r²SCAN shifted to the HSE06 gap gives NaTcF₅ (space group C2/c) a zero-frequency electronic refractive index of 1.52, an electronic contribution to the dielectric constant of 2.32, a n at 589 nm of 1.54, a birefringence in the long-wavelength limit of 0.052, a Δn(589 nm) of 0.048 and an Abbe number (νd) of 38. r2SCAN predicts that LaNd₃O₆ (space group R-3) has an energy spacing of the two uppermost valence bands of 0.03 eV. r2SCAN predicts that Hf3NiRh2Ga3 (space group P-62m) has a n(Hf 5d) per atom summed over filled states of 2.9, a centroid of the occupied Hf 5d PDOS (EF = 0) of -2.68 eV, a n(Ni 3d) per atom summed over filled states of 8.8, a centroid of the occupied Ni 3d PDOS (EF = 0) of -2.05 eV, a n(Rh 4d) per atom summed over filled states of 8.2 and a centroid of the occupied Rh 4d PDOS (EF = 0) of -3.12 eV. HSE06 gives LuTa₃O₉ (space group P2₁/m) a calculated minimum direct band gap of 5.11 eV, a bandgap calculated with spin–orbit coupling (SOC) of 4.93 eV and a calculated Eg^dir (with SOC) of 5.06 eV. r2SCAN predicts that WCrIr₆ (space group P-6m2) has a volume of 14.1 Å³ per atom. r²SCAN shifted to the HSE06 gap + spin-orbit coupling predicts that Cs₄Pb₃Cl₁₀ (space group I4/mmm) has a zero-frequency electronic refractive index of 1.92, an electronic contribution to the dielectric constant of 3.67, a n at 589 nm of 2.04, a birefringence in the long-wavelength limit of 0.033, a Δn(589 nm) of 0.046 and an E_onset (direct absorption, α = 1/μm) of 1.87 eV. r2SCAN gives Ca₂Ag₃TaO₆ (space group C2/m) a me* of 0.54 m_e. r2SCAN predicts that Rh₂ZnIn (space group Fm-3m) has a free-carrier plasma frequency of 5.67 eV, a r.m.s. Fermi speed of 7.63 ×10⁵ m/s and a λ × ρ0 of 12.7 ×10⁻¹⁶ Ω m². r²SCAN + spin-orbit coupling predicts that NbFe₄In (space group F-43m) has a net spin magnetization of 1.12 T. r2SCAN predicts that the 189Os Mössbauer resonance in Sn₁₅Os₃O₁₄ (space group Cm) has an average isomer shift relative to a ¹⁸⁹Ir source of 0.70 mm/s. r2SCAN predicts that LiLaTh₂N₄ (space group Cmcm) has an energy above hull (E_hull) of 3 meV atom⁻¹, an E_coh of 6.13 eV per atom, a ρ of 8.59 g/cc and a ΔEf with SOC of -1.567 eV per atom. r2SCAN predicts that La₄Cu₃O₄S₄ (space group I-42m) has a worst-axis resistivity scaling figure of merit ρ0 × λ of 123 ×10⁻¹⁶ Ω m².